DFT results

Q: What does ωB97M-V//PBE0-D3(BJ) give for the gas-phase reaction Si(tBu)F3 → SiHF3 + Me2C=CH2 (remark: not checked against measurements)?
A: The one-step enthalpic barrier at 298 K is 342.8 kJ/mol, the single-step barrier height in Gibbs free energy at 298 K and 1 bar is 342 kJ/mol, the single-step barrier height in Gibbs free energy at 500 K and 1 bar is 342 kJ/mol and the single-step barrier height in Gibbs free energy at 700 K and 1 bar is 342 kJ/mol.

Task: estimate the ωB97M-V without VV10//ωB97X-D3(BJ) result for gaseous Sb(vinyl)Cl2 (name: dichloro(vinyl)antimony).
Answer: dipole moment μ 3.34 D

Task: estimate the transition-state theory on ωB97M-V//r²SCAN+rVV10 result for RuO4 adsorbed on a full inhibitor layer of acetic acid (bound by AcOH + OH* → C2H3O2* + H2O; 0.7 per nm²) on methylated a-SiO2 (SiOCH model) with 2.8 Si-CH3 and 1.4 OH per nm² (surface cell area 1.45 nm²) (remark: not checked against measurements; one patch of a glass that a learned potential made; the slab may have a lower form; with estimated vibrations).
Answer: kB T² d ln k_des/dT for molecular desorption at 250 °C 0.48 eV, log10 k_des (k_des in s⁻¹) for desorption of the intact molecule at 150 °C 9.6, log10 k_des (k_des in s⁻¹) for desorption of the intact molecule at 250 °C 10.8 and log10 k_des (k_des in s⁻¹) for desorption of the intact molecule at 350 °C 11.5

Task: estimate the r²SCAN + harmonic transition-state theory result for vacant O site near the boundary between non-crystalline SiO2 and non-crystalline InGaZnO4 (model 2) (0.5 Å into the amorphous InGaZnO4 from interface 1, total charge +2, reaction: H in the O vacancy + H on a nearby anion → the vacancy + H2) (remark: one path at one site in one model; only H's modes are counted, with one too many at the saddle; no tunnelling; not checked against measurements).
Answer: kinetic isotope effect on the reverse rate constant, kH/kD, at 125 °C 1.1 and kinetic isotope effect on the reverse rate constant, kH/kD, at 400 °C 1.2

Task: estimate the DFT-PBEsol result for 5-atom rhodium cluster on the (110) surface of molybdenum (lowest-energy structure found, unreacted with the surface) (remark: the same calculation in r2SCAN+rVV10 missed its lab check).
Answer: energy released per atom when isolated adatoms aggregate into the cluster (positive if exothermic) 0.21 eV, energy to remove one atom from the cluster as an isolated adatom 0.33 eV, per-atom energy with the bulk metal as zero -0.32 eV, binding energy per atom relative to free atoms (positive = bound) 6.99 eV and energy to split into supported clusters of 3 and 2 atoms 0.52 eV

Task: estimate the r²SCAN on HSE06 geometries result for an Au interstitial in monoclinic HfO2 in P21/c, #14 (charge 0, spin 1/2, about C1 symmetry, nucleus: O with 3 Hf at 2.03 to 2.16 Å, 2.71 Å from the atom with the most spin) (remark: this charge is never the stable one; in a test radical the isotropic part was over 25% off the all-electron value).
Answer: ¹⁷O A_iso -17.0 MHz and ¹⁷O dipolar hyperfine coupling T (A∥ = a_iso + 2T) -8.30 MHz

Q: What does HISS give for H_i near the a-Al2O3/a-InGa3Zn2O8 interface (0.6 Å into the amorphous Al2O3 from interface 1, bonded to 1 O at charge +1, bonded to 2 O at charge -1, Fermi level at the VBM of amorphous InGa3Zn2O8, against H2 molecules) (remark: one site in one model; not checked against measurements)?
A: The defect formation energy in charge state +1 is -3.86 eV.

Task: estimate the DFT-r2SCAN result for the sessile Lomer edge dislocation in ZnS in F-43m, #216 (1/2⟨110⟩(001) slip system, line along ⟨110⟩, most stable core structure found, dipole array with a core–core distance of 19 Å) (remark: not checked against measurements; the crystal between the cell's cores is strongly sheared).
Answer: most acute bond angle at the sulfur core 93 deg, largest bond angle in the S core 128 deg, minimum relative change in atomic Voronoi volume at the S core, relative to bulk -8.9 % and max[(V_Voronoi − V_bulk)/V_bulk] over atoms at the S core 18.9 %

Task: estimate the DFT-r2SCAN result for Rh in Fm-3m, #225 (uniaxial tension along [111] superimposed on a constant hydrostatic tensile stress of 2 GPa, other stress components relaxed, stress and strain relative to the hydrostatic state) (remark: run without spin, though a magnetic state lies lower at the highest stress).
Answer: true tensile stress at 1% strain 4.50 GPa, true tensile stress at 2.5% strain 10.7 GPa, true tensile stress at 5% strain 19.3 GPa and true tensile stress at 7.5% strain 26.0 GPa

Q: What does ωB97M-V//ωB97X-D3(BJ) give for the gas-phase dissociative electron attachment e⁻ + InMe2Br → InMeBr + CH3⁻ (remark: not checked against measurements)?
A: The 0 K thermochemical limit for the reaction is 2.63 eV.

Q: What does DFT-r2SCAN give for a Zn atom (bonded to 4 O and 1 H; to 4 O without the defect; 1.86 Å from the defect) at interstitial H (charge -1; as H on metal; nearest metals Zn at 1.6 Å, Zn at 1.9 Å, Ga at 2.2 Å, Ga at 3.0 Å and Ga at 3.1 Å) in gallium zinc oxide (amorphous, 1 Ga per 1 Zn) (remark: such values missed their lab check; a learned potential made the glass; usually not the lowest form at this charge)?
A: The ⁶⁷Zn quadrupolar coupling constant C_Q is 15.6 MHz and the EFG tensor asymmetry is 0.71.

Task: estimate the ωB97M-V/SMD//B3LYP-D4 result for the 1st TS for Si-O cleavage with HF2⁻(aq) as the etching species and the Si(OH)3-OSiF3 cluster standing in for SiO2 (3 further explicit waters, etchant at 1 mol/L, associative path; at this point: Si-F forms).
Answer: Wiberg bond index of the Si–O bond to the leaving group 0.58, IAO partial charge of the central Si 1.92 e, leaving-oxygen IAO charge -1.03 e and Wiberg index for the partially formed Si-F bond 0.17

Q: What does a collision-limit estimate on PBE0-D3(BJ) give for the gas-phase reaction FeCpH(CO)2 → FeCp(CO)2 + H (remark: not checked against measurements)?
A: The upper limit of log10 k∞ (k∞ in s⁻¹) at 200 °C is -10.0, the upper limit of log10 k∞ (k∞ in s⁻¹) at 300 °C is -5.2 and the upper limit of log10 k∞ (k∞ in s⁻¹) at 400 °C is -1.9.

Q: What does r²SCAN on r²SCAN+rVV10 geometries give for the 180° domain wall on (10-10) in wurtzite Al0.926Ca0.037Hf0.037N (the zigzag inversion boundary IDB*, one random arrangement of 216 sites) (remark: not checked against measurements)?
A: The domain wall energy per unit area is 204 mJ/m² and the mean ΔEDW,mig (flat wall, single step) is 487 mJ/m².

Q: What does RPBE//r²SCAN+rVV10 give for the etch step (*Ge)GeCl3 + *Ge-Cl → *Ge-*Ge + GeCl4(g), where the two that stay were already bonded before the step (GeCl4 leaving, with a neighbour's Cl; once the site has reacted with 2 Cl2) on Ge(100) 2×1 with both atoms of every dimer bearing one Cl (1.28 nm² supercell) (remark: r2SCAN+rVV10 missed its lab check on barriers; includes the strain of a crowded layer)?
A: The activation energy is -0.46 eV and the transition-state energy relative to the adsorbed products is 0.93 eV.

Q: What does r²SCAN+rVV10 give for (Mg, W)-codoped t-Hf0.5Zr0.5O2 (P42/nmc) with dopants on 3.12% and 3.12% of cation sites, respectively (relaxed lattice parameters and positions (zero stress), one Hf15Zr15MgWO64 SQS, no configurational averaging) (remark: the cell is held, and may deform if free)?
A: The Z*(Mg), mean is 2.31 e, the Z*(Hf), mean is 5.32 e, the Z*(Zr), mean is 5.39 e, the Z*(W), mean is 6.28 e and the Z*(O), mean is -2.64 e.